DFT results

a-Ga-Zn-O (cation ratio Ga:Zn = 2:1), Zn atom (bonded to 4 O at 1.98 to 2.13 Å), defect-free, quenched sample 4 by r2SCAN (remark: such values missed their lab check; a learned potential made the glass) -> C_Q (e²qQ/h) of ⁶⁷Zn -21.4 MHz, quadrupolar asymmetry 0.85